Simulation summary

Within HISS, a neutral Hf vacancy (V$_{Hf}$) (site 6 of 8) in Hf$_{8}$CN$_{5}$ [Cm] (28-site supercell) is found to have an electronic DOS in a window of about ±0.4 eV centered on the Fermi energy of 0.292 states/eV per atom. Ge substituting for P (site 2 of 6) in WMo3P6As2 [Cm] (1 in 18) was studied in AM05+U, where its electronic DOS in a window of about ±0.4 eV centered on the Fermi energy equals 0.213 states/eV per atom.